Calculated properties

compound	space group	functional	result
K8As2Te	Immm	r²SCAN+rVV10	m$_{h}$* along a 2.1 m₀; hole eff. mass (c direction) 11 m₀; effective mass of holes in the b direction 14 m₀
intermetallic Cu$_{3}$Au$_{2}$Zn$_{3}$	Pmmm, #47	r2SCAN meta-GGA	ε$_{2}$ at 0.5 eV excluding the intraband (Drude) term 58; ε$_{2}$ at 0.75 eV excluding the intraband (Drude) term 21; ε$_{2}$ at 1 eV excluding the intraband (Drude) term 8.1; ε$_{2}$ at 1.25 eV excluding the intraband (Drude) term 4.2; ε$_{2}$ at 1.5 eV excluding the intraband (Drude) term 2.6; ε$_{2}$ at 2 eV excluding the intraband (Drude) term 3.8
Nd$_{4}$B$_{4}$O$_{11}$F$_{2}$	C2/c, #15	r2SCAN meta-GGA	5d orbital population per Nd atom (occupied states) 1.1; occupied Nd 5d band centre relative to the VBM -2.95 eV; 2p orbital population per B atom (occupied states) 1.0; occupied B 2p band centre relative to the VBM -4.72 eV; 2p orbital population per O atom (occupied states) 4.9; occupied O 2p band centre relative to the VBM -2.52 eV
K3NaNp2O9	P-3m1	r2SCAN meta-GGA	V/N 15.5 Å^3/atom
Ba2CaFeO6	Fm-3m	r²SCAN+U	net spin moment 0.40 μB per atom
lanthanum silver oxide (La$_{3}$AgO)	Pnma, #62	r²SCAN+rVV10	5d orbital population per La atom (occupied states) 2.1; mean energy of the filled lanthanum 5d states measured from the Fermi level -1.64 eV; 4f orbital population per La atom (occupied states) 0.1; mean energy of the filled lanthanum 4f states measured from the Fermi level -2.34 eV; 4d orbital population per Ag atom (occupied states) 9.6; mean energy of the filled silver 4d states measured from the Fermi level -5.19 eV
C2H5Li2NO6S	Pna21	r²SCAN+rVV10	NN N–H separation 1.03 angstrom; NN C–H separation 1.09 angstrom; NN C–O separation 1.25 angstrom; NN O–S separation 1.47 angstrom; NN Li–O separation 1.86 angstrom
cobalt nickel germanide (CoNi$_{3}$Ge$_{2}$)	P$\bar{1}$, #2	r2SCAN meta-GGA	NN Ni–Ge separation 2.33 angstrom; nearest-neighbour spacing d(Co–Co) 2.34 angstrom
silver lead fluoride (Ag$_{2}$PbF$_{6}$)	P$\bar{1}$, #2	r²SCAN+rVV10	NN Ag–F separation 2.05 angstrom; NN Pb–F separation 2.39 angstrom
magnesium titanium oxide (MgTi$_{11}$O$_{20}$)	Cm, #8	r²SCAN+U	bulk elastic modulus 175 GPa
Fe3Te4	R-3	r2SCAN meta-GGA	G 8.9 GPa; Young's modulus E 24.7 GPa; Poisson coefficient 0.38; crystallographic density D$_{x}$ 6.89 g cm⁻³; inverse volume compressibility 34.7 GPa; universal elastic anisotropy (A$_{U}$) 6.6
C14H20FNOS	P21	r²SCAN+rVV10	⟨V$_{Bader}$⟩(C) 9.4 Å³; ⟨V$_{Bader}$⟩(H) 6.7 Å³; ⟨V$_{Bader}$⟩(O) 17.9 Å³; ⟨V$_{Bader}$⟩(N) 10.7 Å³; ⟨V$_{Bader}$⟩(S) 14.0 Å³; ⟨V$_{Bader}$⟩(F) 16.2 Å³